Simulation summary

harmonic transition-state theory on rev-vdW-DF2 gives the reaction AlH3(N(CH3)3)* → AlH3* + N(CH3)3* on Ru(0001) precovered with 13.8 Al per nm² (supercell area of 1.02 nm²) (remark: this method missed its lab check on clean surfaces' barriers; an adsorbed state may be short-lived; the surface itself rearranges; no saddle, as the path falls straight to the products; may be too fast, as any rise to the separated fragments isn't counted) a log10(k_f/s⁻¹) at 200 °C of 12.5, a log10(k_f/s⁻¹) at 300 °C of 12.4 and a log10(k_f/s⁻¹) at 400 °C of 12.4.

r²SCAN gives an O atom (bonded to 2 In and 1 Ga; 2.50 Å from the defect) at an O vacancy holding two H (charge +2; as one H on metal and a hydroxyl; the missing O was bonded to 2 In and 2 Ga; nearest metals Ga at 1.8 Å, In at 2.0 Å, Ga at 2.4 Å, In at 2.6 Å and In at 3.7 Å) in a-InGaZnO4 (cooling rate 270 K/ps) (remark: such values missed their lab check; a learned potential made the glass) a nuclear quadrupole coupling constant C_Q of ¹⁷O of 5.80 MHz and an EFG asymmetry parameter η of 0.43.

transition-state theory on rev-vdW-DF2 with r2SCAN+rVV10's prefactor gives a single Cu adatom on graphene under 3% of biaxial tension (remark: the same calculation in r2SCAN+rVV10 missed its lab check on barriers; only a scale, as the barrier is under 3 kT) a single-path hopping rate in the most favorable direction at 25 °C of 1.7e+12 s⁻¹, a single-path hopping rate in the most favorable direction at 100 °C of 1.8e+12 s⁻¹, a single-path hopping rate in the most favorable direction at 250 °C of 1.8e+12 s⁻¹ and a single-path hopping rate in the most favorable direction at 400 °C of 1.8e+12 s⁻¹.

r2SCAN+rVV10 with PBEsol's Born charges and ε∞ predicts that In/F co-doped SrTiO3 perovskite (1 In replacing Ti and 1 F replacing O per 8 f.u.) (most favorable arrangement found, cell and ions relaxed, space group P1, pseudo-cubic axes with a ≤ b ≤ c, monodomain fixed-strain response at 0 K) (remark: this method missed its lab check; seems to include a switch that may be irreversible; the cell is polar, so this may be a frozen ferroelectric's response; omits the quantum motion that keeps real SrTiO3 non-polar) has a b-axis large-signal dielectric constant κ for a ±1 MV/cm field swing of 194, an induced dipole moment per unit volume along b at 1 MV/cm (dielectrically stiffer sense) of 7.99 μC cm⁻², an ESD at 1 MV/cm along b (stiffer bias polarity) of 3.43 J/cm³, a change in polarization on applying 1 MV/cm along the softer of the ±b directions of 26.21 μC cm⁻² and a stored energy density U under an electric field of 1 MV/cm in the more polarizable sense along b of 4.36 J/cm³.

r2SCAN-D4/SMD//B3LYP-D4 predicts that Si–Si bond cleavage by water in the presence of aqueous F⁻ in the Si model cluster Si(SiH3)2(OH)-SiH3 (3 additional explicit water molecules, 1 M etchant, direct pathway without adduct formation) (remark: this method missed its lab check; the change with temperature is unreliable) has a log10 of the Eyring rate constant per bond (s⁻¹) at 80 °C and 1 M etchant of -1.3.

PBEsol on HSE06 geometries gives a native oxygen interstitial in m-hafnium(IV) oxide (charge -1, spin 1/2, about C1 symmetry, nucleus: Hf with 8 O at 2.06 to 2.31 Å, 2.1 Å from the atom with the most spin) (remark: this charge is never the stable one; the isotropic part lacks core polarization) an isotropic hyperfine coupling constant of ¹⁷⁷Hf of -20.9 MHz and an axial part (A∥ − A_iso)/2 of the ¹⁷⁷Hf hyperfine tensor of -0.49 MHz.

r2SCAN+rVV10 predicts that the band of the antisymmetric Ru-C stretch of CH bonded to two C and Ru (mixed with the skeletal bend at CH bonded to two C and Ru; one mode per cell) at the reacting site after the step O-H* + Ru(EtCp)(dmpd) → O-Ru(EtCp)* + Hdmpd (dmpd = 2,4-dimethylpentadienyl) on α-cristobalite SiO2(101) surface with 4.9 single silanol groups per nm² (1.6 nm² surface cell) (remark: such values missed their lab check in r2SCAN+rVV10; the product may have lower forms) has a harm. freq. of 489 cm^-1 and a harmonic frequency with H replaced by D of 459 cm^-1.

transition-state theory on HSE06-D3(BJ)//r2SCAN+rVV10 with a CCSD(T) cluster correction gives the reaction SiCl4(g) → SiCl3* + Cl* (dissociative adsorption) at two bonded surface atoms (bare Si and bare Si) on H-terminated Si(110) except at the reaction site (1.25 nm² supercell) (remark: r2SCAN+rVV10 missed its lab check on barriers) a log10 r (r in s⁻¹ per free site), from the gas phase at 1 Torr and 400 °C of 0.3, a log10 r (r in s⁻¹ per free site), from the gas phase at 1 Torr and 600 °C of 0.6, a log10 r (r in s⁻¹ per free site), from the gas phase at 1 Torr and 800 °C of 0.8, a log10 r (r in s⁻¹ per free site), from the gas phase at 1 Torr and 1000 °C of 1.0, a lg(k/s⁻¹), adsorbed state → TS, at 400 °C of 8.2 and a lg(k/s⁻¹), adsorbed state → TS, at 600 °C of 9.0.

B2GP-PLYP-D3(BJ)//ωB97X-D3(BJ) predicts that the gas-phase ion-pair formation e⁻ + SnEt2Cl2 → SnEt2Cl⁺ + Cl⁻ + e⁻ (remark: not checked against measurements) has a thermochemical threshold E_th(0 K) of 7.25 eV.

rev-vdW-DF2 predicts that the dissociation of adsorbed AlH2 into adsorbed AlH and H on Mo(110) (remark: this method missed its lab check; no saddle, as the path falls straight to the products; the top lies below the separated reactants or products) has a barrier along the proposed path, relative to the adsorbed reactant of -0.04 eV.

r2SCAN-D4//ωB97X-D3(BJ) gives gaseous AuMe(CNMe) (name: methyl(methyl isocyanide)gold) (remark: not checked against measurements) a first vertical ionization energy of 8.53 eV, an adiabatic IE of 8.34 eV, an adiabatic electron affinity E_ea of 0.22 eV and a first VDE of the corresponding monoanion of 1.15 eV.

PBE0-D3(BJ)//ωB97X-D3(BJ) gives the gas-phase electron-impact dissociative ionization C2F5CN + e⁻ → CF3⁺ + CF2CN + 2e⁻ (parent molecule: pentafluoropropionitrile) a thermochemical threshold E_th(0 K) of 12.47 eV.